Simulation summary

Sr3B2N4 in P212121 / r2SCAN meta-GGA / V/N: 16 Å³ per atom
calcium magnesium oxide (CaMgO₂) in Pmmn / r2SCAN meta-GGA / V/N: 12 Å³ per atom
AlNb₃Hf₂Si₂As in Pnma / r2SCAN meta-GGA / V/N: 17 Å³ per atom
Al₂GaInTe₆ in P1 / HSE06 hybrid DFT / V/N: 34 Å³ per atom
GaRu₂Tm₂DyGe₂ in Cmcm / r2SCAN meta-GGA / V/N: 20 Å³ per atom
Nb₃LaO₆ in P6₃22 / r2SCAN meta-GGA / V/N: 14 Å³ per atom
arsenopyrite-type RuSbTe in P2₁/c / r²SCAN+rVV10 / V/N: 22 Å³ per atom
Cu₁₁NiGe₃Sb in P2₁/m / HSE06 hybrid DFT / V/N: 13 Å³ per atom
Rh₂LaSi in Cmcm / r2SCAN meta-GGA / V/N: 19 Å³ per atom
AgLiP₂S₆ in C2/m / r²SCAN+rVV10 / V/N: 21 Å³ per atom
Be₃CdSe₄ in Pna2₁ / r²SCAN+rVV10 / V/N: 19 Å³ per atom
Ti₂CO in R-3m / r2SCAN meta-GGA / V/N: 10 Å³ per atom